Computed values

Calculations on a Zn atom (neighbours O at 1.92, 1.94, 1.96 and 2.15 Å; nearest metal In at 2.88 Å; 3.4 Å from the defect) at an O vacancy (charge +2; the missing O was bonded to 2 Ga and 1 Zn; nearest metals Zn at 1.8 Å, Ga at 2.2 Å, Ga at 2.3 Å, Zn at 2.9 Å and Zn at 3.4 Å) in amorphous InGaZnO4 with HSE06 on r2SCAN geometries (remark: such values missed their lab check; a learned potential made the glass) yield a quadrupole coupling C_Q of ⁶⁷Zn of 27.2 MHz and a field-gradient asymmetry η of 0.35.